DFT results

gaseous LaI2(OH) (name: hydroxodiiodolanthanum) was studied in binary-encounter-Bethe (BEB) theory on Hartree-Fock orbitals with an ωB97M-V threshold (remark: not checked against measurements; Hartree-Fock's electronic state may differ from DFT's), where its total ionization cross section at an incident electron energy of 70 eV equals 17.3 Å², its total ionization cross section at an incident electron energy of 100 eV equals 16.0 Å², its total ionization cross section at an incident electron energy of 200 eV equals 11.9 Å², its total ionization cross section at an incident electron energy of 500 eV equals 6.71 Å² and its total ionization cross section at an incident electron energy of 1000 eV equals 4.00 Å². The band of the torsion of CH3 bonded to Si (2 modes per cell) at the reacting site after the step O-H* + SiMe3(NMe2) → O-SiMe3* + HNMe2 on OH/4H-SiC(0001) (1 ML, Si on-top sites) (cell area 1.0 nm²) was studied in PBEsol (remark: not checked against measurements; an idealized termination; the product may have lower forms; less sure, as it couples to atoms that were held), where its infrared band strength per cell for out-of-plane polarisation equals 0.2 km/mol. Within r2SCAN on HSE06 geometries, interstitial titanium in gallium nitride GaN (charge +1, spin 3/2, about C3v symmetry, nucleus: Ga with 4 N at 1.92 to 2.04 Å and 1 Ti at 2.56 Å, 2.56 Å from the atom with the most spin, mean of 3 alike) (remark: the ground state is unsure) is found to have an e²qQ/h for ⁶⁹Ga of 23.4 MHz and a ∫(ρ↑ − ρ↓) dV over the atom's Voronoi cell of 0.056 electrons. Within HSE06, silver substituting for gallium in β-Ga2O3 (C2/m) (Wyckoff letter i, multiplicity 4, bonded to 6 O, mean bond length 2.00 Å) (remark: this charge state isn't settled) is found to have a shortest Ag–O separation, defect charge -1 of 2.06 Å, a displacement of Ag from the lattice site in charge state -1 of 0.04 Å, a shortest Ag–O separation, defect charge -2 of 2.20 Å and a displacement of Ag from the lattice site in charge state -2 of 0.34 Å. An In atom (bonded to 5 O; 2.45 Å from the defect) at an O vacancy holding one H (charge +1; as H on metal; the missing O was bonded to 3 In; nearest metals In at 2.0 Å, In at 2.1 Å, In at 2.5 Å, Ga at 3.2 Å and In at 3.5 Å) in amorphous In-Ga oxide (In:Ga = 1:1) was studied in r2SCAN (remark: such values missed their lab check, which had only other elements; a learned potential made the glass), where its QCC C_Q for In-115 equals -303 MHz and its η_Q equals 0.57. Within transition-state theory on rev-vdW-DF2//r2SCAN+rVV10, the reaction OH* + Si(nBu)(OH)3 → C4H11O3Si* + H2O (Si(nBu)(OH)3 = butyltrihydroxysilane) on amorphous SiO2 with 4.1 OH per nm² (1.45 nm² cell, gas at 10 Pa) (remark: this method missed its lab check on sticking probabilities; one patch of a glass that a learned potential made; the reference surface relaxed to a lower form; the slab has a lower form; with estimated vibrations) is found to have a common logarithm of the rate coefficient for the reverse process (per second) at 250 °C of 6.1 and a log10 of the fraction of impinging molecules that react at 250 °C of -6.5. the gas-phase dissociative ionization e⁻ + ZnCl(OEt) → ZnCl⁺ + OEt + 2 e⁻ was studied in B2GP-PLYP-D3(BJ)//ωB97X-D3(BJ) (remark: not checked against measurements; a structure keeps a stray imaginary mode), where its thermochemical threshold at 0 K equals 12.44 eV. Within r2SCAN with spin–orbit coupling + Boltzmann transport, intermetallic Mg2Rh (I4/mmm) (remark: the same calculation in r2SCAN missed its lab check) is found to have a ρ_a(295 K), phonon-limited of 6.90 μΩ-cm, a ρ_c(295 K), phonon-limited of 4.90 μΩ-cm and an average electrical resistivity over crystal directions at 295 K, phonon scattering only of 6.08 μΩ-cm. a free-standing (111) film of 2 cation layers cut from monoclinic (P21/c) ZrO2 (with 4 H2O taken up on each face per 49 Å² cell) was studied in one-shot HSE06 on r2SCAN+rVV10 orbitals and geometries (remark: this method missed its lab check; sensitive to the arrangement of H; the k-mesh can miss a band edge), where its ionization energy from the bulk VBM averaged over both surfaces equals 7.18 eV. Within harmonic transition-state theory on r2SCAN+rVV10//rev-vdW-DF2, SiH2Cl2* dissociation to SiHCl2* and H* on the Co/Si-terminated CoSi(100) surface at a preadsorbed Cl coverage of 8.5 nm⁻² (surface cell area 1.17 nm²) (remark: the same calculation in rev-vdW-DF2 missed its lab check on clean surfaces' barriers; the surface itself rearranges; it may split as it lands; the energy of spin polarization is rev-vdW-DF2's; getting through the layer probably has a higher barrier; the slab's lower magnetic state isn't used) is found to have a log10 of the forward rate constant in s⁻¹ at 200 °C of 0.1, a log10 of the forward rate constant in s⁻¹ at 300 °C of 2.1 and a log10 of the forward rate constant in s⁻¹ at 400 °C of 3.5. Within PBE0-D3(BJ)//ωB97X-D3(BJ), the reaction C2N2(g) + e⁻ → CN⁺(g) + CN⁻(g) + e⁻ (parent molecule: cyanogen) (remark: not checked against measurements) is found to have a thermochemical threshold at 0 K of 16.26 eV. Within RPBE//r2SCAN+rVV10, the etch step (*Si)2(*SiF)SiF + HF(g) → (*Si)2SiF2 + *SiHF (HF breaking the Si-Si dimer bond; biaxially strained by -2%) on Si(100)-(2×1), with one F on each dimer atom (1.14 nm² cell) (remark: not checked against measurements) is found to have an E_ads of the reactant (negative if bound) of 0.03 eV and a product energy relative to the separated reactants of -0.78 eV. interstitial H near the Si(111)/SiO2 interface (2.5 Å into the Si from interface 2, bonded to 2 Si at charge +1, bonded to 1 Si at charge -1) was studied in HSE06 (remark: one site in one model; a metastable level; this method missed its lab check), where its E − E_v of Si for the vertical 0 → +1 transition equals 0.75 eV, its ionic relaxation energy in charge state +1 after a vertical transition from charge state 0 equals 0.18 eV and its mass-weighted structural difference between the equilibrium geometries in charge states +1 and 0 equals 1.8 amu^½ Å. Within CCSD(T)//ωB97X-D3(BJ), the gas-phase electron-impact dissociative ionization AsOCl2 + e⁻ → Cl⁺ + AsOCl + 2e⁻ (remark: not checked against measurements) is found to have a thermochemical threshold at 0 K of 14.04 eV. Within RPBE on rescaled r2SCAN geometries, an excess oxygen atom in a-WN (in one cell, at the highest saddle of the easiest endless path, with nearby atoms W 2.02, W 2.10, W 2.16, W 2.28 Å away, without zero-point energy) (remark: not checked against measurements; one hop may have a higher saddle; an unconverged hop may be higher; for H in metallic glasses such barriers are mostly above the measured ones; a learned potential made the glass) is found to have a permeation activation energy E_P per atom relative to O2 gas in its triplet state of 0.30 eV and an E_a,diff of 2.03 eV. Within RPBE on r2SCAN geometries, substitutional palladium on an ruthenium site in a-Ru50Ta50 (mean of the per-site values) (remark: not checked against measurements; a learned potential made the glass; only 2 sites gave a value; sites were chosen for an easy hop of the host's atom) is found to have an E_b(solute–V_Ru), neighbouring pair, positive for attraction of 0.15 eV and an E_m into a neighbouring V_Ru of 0.49 eV.